- double perovskite WCdBa2O6: DFT-r2SCAN heat of formation -2.64 eV atom⁻¹